DFT results

Mo(110) (clean), band of the skeletal bend at CH bonded to two C and three Mo (mixed with the symmetric Mo-C stretch of CH bonded to two C and three Mo; the 4th highest in wavenumber of 5 such; one mode per cell) at the reacting site after the step Pt(MeCp)Me3 → Pt(MeCp)Me2* + Me*, 1.1 nm² surface cell
functional: r²SCAN+rVV10
remark: such values missed their lab check in r2SCAN+rVV10; other bonds also changed, which the equation doesn't show; the product may have lower forms
harmonic wavenumber: 365 cm-1
harmonic wavenumber with D in place of H: 334 cm-1